HSE06 gives a phosphorus-on-niobium substitution (P(Nb)) in ζ-Nb2O5 (remark: the host's gap is unsure) a transition level ε(2+/0) measured from the VBM of 1.63 eV and a transition level ε(2+/0) measured down from the CBM of 2.54 eV.

r²SCAN+rVV10 predicts that the reaction B-O + HCl → B-Cl + H-O of one molecule with one B-O bond in borophosphosilicate glass with three B and two P to 14 Si (modelled as Si28B6P4O75) (at one 1.35 Å bond picked for a low product, with the attacked B bonded to 3 O, and the leaving O to 1 B and 1 Si at an angle of 134° to the bond) (remark: this method missed its lab check on reaction energies; the glass is a bond-switching model; the attacked bond doesn't fully break) has a ΔG of reaction at 25 °C, 1 bar per gas of 0.03 eV, a ΔG of reaction at 400 °C, 1 bar per gas of 0.65 eV and a ΔG of reaction at 900 °C, 1 bar per gas of 1.45 eV.

r²SCAN+rVV10 predicts that the reaction O-H* + Hf(NMe2)4 → O-Hf(NMe2)3* + HNMe2 (Hf(NMe2)4 = tetrakis(dimethylamido)hafnium) at a full inhibitor layer of acetic acid (bound by AcOH + OH* → C2H3O2* + H2O; 4.1 per nm²), less one molecule per cell, on amorphous MoO3 with 4.1 OH/nm² (model of the native oxide on Mo) (1.46 nm² periodic slab model) (remark: not checked against measurements; a structure isn't fully relaxed; from a constrained structure, not a true saddle; one patch of a glass that a learned potential made; the reference layer relaxed to a lower form; the true top may be higher) has a transition-state level, with the zero of energy at the separated reactants of -1.67 eV.

LAK on r²SCAN geometries predicts that an In atom (bonded to 6 O at 2.10 to 2.31 Å) in InGaZnO4 (amorphous, low density, 5.24 g/cm³) (non-defective cell, melt-quench realization 3) (remark: such values missed their lab check, which had only other elements; a learned potential made the glass) has a C_Q(¹¹⁵In) of -152 MHz.

ωB97M-V//ωB97X-D3(BJ) gives the gas-phase dissociation RhCp(OH2)⁻ (in loosely held pieces) → RhCp⁻ + H2O (remark: not checked against measurements) a D(0 K) of 0.38 eV.

DD-PBE0 on HSE06 geometries predicts that a phosphorus-on-aluminum substitution (P(Al)) in AlN (charge +1, spin 1/2, about Cs symmetry, nucleus: Al with 4 N at 1.88 to 1.90 Å, 5.18 Å from the atom with the most spin, mean of 2 alike) (remark: this charge is never the stable one; the isotropic part lacks core polarization) has an isotropic ²⁷Al HFCC of 12.7 MHz and a ²⁷Al anisotropic hyperfine constant b (A∥ = a + 2b) of 0.56 MHz.

LAK + defect scattering theory predicts that Al vacancy in Zr4Al3 (P6/mmm) (remark: not checked against measurements) has an isotropic average of the dilute-limit defect resistivity per at.% of 18.6 μΩ cm per at.%.

PBE0-D3(BJ)//ωB97X-D3(BJ) gives the process e⁻ + Mo(C2H4) → Mo⁻ + C2H4 (DEA, gas phase) (remark: not checked against measurements) a thermochemical threshold at 0 K of 0.53 eV.